* amorphous InGaZnO4 with 6.9 OH/nm², band of the O-H stretch of hydrogen-bonded OH bonded to two Zn (the higher in wavenumber of 2 such; one mode per cell) at the reacting site after the step O-MoO2Cl* + H2O → O-MoO2(OH)* + HCl (earlier: MoO2Cl2 binds at O-H and loses Cl as HCl), 1.2 nm² per periodic cell: rev-vdW-DF2 (remark: not checked against measurements; one small patch, and a learned potential made the glass; the product may have lower forms) infrared intensity (per cell, field normal to the surface) 24 km/mol
* α-cristobalite SiO2(101) surface with 4.9 single silanol groups per nm², band of the bend of OH bonded to Si (the highest in wavenumber of 3 such; one mode per cell) at the reacting site before the step Hf-O-H* + TiCl4 → Hf-O-TiCl3* + HCl (earlier: HfCl4 binds at O-H and loses Cl as HCl, then H2O replaces the grafted group's Cl with OH, releasing HCl (three times)), 1.6 nm² per periodic cell: GGA-PBEsol (remark: not checked against measurements; rough, from few k-points) infrared intensity (per cell, summed over both in-plane directions) 45 km/mol
* β-Si3N4(0001) with 6.0 NH2 and 6.0 NH per nm², band of the bend of NH bonded to two Si (mixed with the bend of CH bonded to two C and Ru; 2 modes per cell) at the reacting site after the step N-H* + Ru(EtCp)(dmpd) → N-Ru(EtCp)* + Hdmpd (dmpd = 2,4-dimethylpentadienyl), 1.5 nm² cell: rev-vdW-DF2 (remark: not checked against measurements; the product may have lower forms) infrared intensity (per cell, field normal to the surface) 4.9 km/mol
* hydroxylated m-HfO2(001) with 7.6 bridging OH/nm², band of the bend of OH bonded to two Hf (the highest in wavenumber of 5 such; 3 modes per cell) at the reacting site before the step O-H* + HfCl4 → O-HfCl3* + HCl, 1.1 nm² per periodic cell: GGA-PBEsol (remark: not checked against measurements; rough, from few k-points) infrared intensity (per cell, summed over both in-plane directions) 520 km/mol
* otherwise H-covered Si(111), band of the Si-H stretch of SiH bonded to three Si (2 modes per cell) beside the reacting site before the step SiHCl3(g) → SiHCl2* + Cl* (at two neighbouring top atoms (bare Si and bare Si)), 1.2 nm² cell: r²SCAN+rVV10 (remark: not checked against measurements) infrared intensity (per cell, field normal to the surface) 28 km/mol
* bare (10-10) surface of AlN, band of the antisymmetric Al-N stretch of N bonded to three Al and Hf (the 2nd highest in wavenumber of 3 such; one mode per cell) at the reacting site after the step Hf(NMe2)4 → Hf(NMe2)3* + NMe2*, 0.9 nm² per periodic cell: GGA-PBEsol (remark: not checked against measurements; the product may have lower forms) infrared intensity (per cell, field normal to the surface) 25 km/mol
* Ge(100)-(2×1) with 0.5 ML OH and 0.5 ML H (one of each on every dimer, OH all on one side of the row), band of the N-C stretch of CH3 bonded to N (mixed with the C-C stretch of CH3 bonded to C; the lower in wavenumber of 2 such; one mode per cell) at the reacting site after the step O-H* + Hf(NEtMe)4 → O-Hf(NEtMe)3* + HNEtMe, 1.3 nm² per periodic cell: GGA-PBEsol (remark: not checked against measurements; the product may have lower forms; rough, from few k-points) infrared intensity (per cell, summed over both in-plane directions) 59 km/mol
* bare Ir(111), band of the antisymmetric C-H stretch of CH3 bonded to Ga (4 modes per cell) at the reacting site after the step GaMe3 → GaMe2* + Me*, 1.0 nm² cell: GGA-PBEsol (remark: not checked against measurements; the product may have lower forms) infrared intensity (per cell, field normal to the surface) 3.2 km/mol
* clean anatase TiO2(101), band of the Mo-O stretch of O bonded to Mo and Ti (one mode per cell) at the reacting site before the step MoO2Cl* → MoO2* + Cl* (earlier: MoO2Cl2 dissociates at its bond to Cl), 1.2 nm² per periodic cell: rev-vdW-DF2 (remark: not checked against measurements) infrared intensity (per cell, field normal to the surface) 37 km/mol
* bare tungsten (110) substrate, band of the W-O stretch of O bonded to C and W (mixed with the symmetric W-C stretch of C bonded to O, Ru and two W; one mode per cell) at the reacting site after the step Ru(dmbd)(CO)3 → Ru(dmbd)(CO)2* + CO* (dmbd = 2,3-dimethylbutadiene), 1.1 nm² per periodic cell: r²SCAN+rVV10 (remark: not checked against measurements; the product may have lower forms) infrared intensity (per cell, field normal to the surface) 0.2 km/mol
* α-Al2O3(0001) (hydroxylated, bridging OH: 15.3 nm⁻²), band of the bend of OH bonded to Hf (one mode per cell) at the reacting site after the step O-H* + O-Hf(OH)3* → (O)2Hf(OH)2* + H2O (earlier: HfCl4 binds at O-H and loses Cl as HCl, then H2O replaces the grafted group's Cl with OH, releasing HCl (three times)), 1.4 nm² per periodic cell: rev-vdW-DF2 (remark: not checked against measurements; the product may have lower forms) infrared intensity (per cell, field normal to the surface) 23 km/mol
* hydroxylated m-ZrO2(-111) with 4.5 bridging OH/nm², band of the Zr-O stretch of O bonded to Mo and Zr (mixed with the antisymmetric Zr-O stretch of O bonded to Mo and three Zr; Mo-O stretch of O bonded to Mo and three Zr; one mode per cell) at the reacting site after the step O-H* + MoO2Cl2 → O-MoO2Cl* + HCl, 1.3 nm² per periodic cell: r²SCAN+rVV10 (remark: not checked against measurements; the product may have lower forms; less sure, as it couples to atoms that were held) infrared intensity (per cell, field normal to the surface) 8.5 km/mol
* clean Si0.25Ge0.75(001)-2×1, band of the Si-H stretch of SiH bonded to two Ge and Si (one mode per cell) at the reacting site after the step BH3(g) → BH2* + H* (at the two atoms of one dimer (bare Si and bare Si)), 2.5 nm² cell: rev-vdW-DF2 (remark: not checked against measurements; the product may have lower forms) infrared intensity (per cell, field normal to the surface) 7.8 km/mol
* bare molybdenum (110) substrate, band of the antisymmetric Mo-N stretch of NH bonded to three Mo (the higher in wavenumber of 2 such; one mode per cell) at the reacting site after the step NH2* → NH* + H* (earlier: NH2 is adsorbed alone), 1.1 nm² per periodic cell: rev-vdW-DF2 (remark: not checked against measurements; the product may have lower forms) infrared intensity (per cell, field normal to the surface) 0.0 km/mol
* Ru(0001), with a quarter layer of O in hcp hollows (2×2), band of the umbrella of CH3 bonded to Al and Ru (one mode per cell) at the reacting site after the step AlMe3 → AlMe2* + Me*, 1.0 nm² per periodic cell: rev-vdW-DF2 (remark: not checked against measurements; the product may have lower forms) infrared intensity (per cell, field normal to the surface) 0.7 km/mol
* GaN(10-10) with 1 ML NH2 atop surface Ga and 1 ML H atop surface N (one per site), band of the N-H stretch of weakly hydrogen-bonded NH bonded to three Ga (6 modes per cell), 1.0 nm² per periodic cell: r²SCAN+rVV10 (remark: not checked against measurements) infrared intensity (per cell, field normal to the surface) 58 km/mol
* bare (111) surface of Cu2O, band of the antisymmetric Cu-O stretch of O bonded to three Cu and Hf (one mode per cell) at the reacting site after the step HfCl4 → HfCl3* + Cl*, 1.2 nm² per periodic cell: GGA-PBEsol (remark: not checked against measurements; another termination may be more stable; the product may have lower forms) infrared intensity (per cell, field normal to the surface) 0.1 km/mol
* hydroxylated wurtzite ZnO(0001) (5.6 bridging OH/nm²), band of the Zn-O stretch of O bonded to Mo and Zn (2 modes per cell) at the reacting site after the step O-H* + MoO2Cl2 → O-MoO2Cl* + HCl, 1.1 nm² per periodic cell: GGA-PBEsol (remark: not checked against measurements; the slab has an unscreened polarization field; the product may have lower forms) infrared intensity (per cell, field normal to the surface) 14 km/mol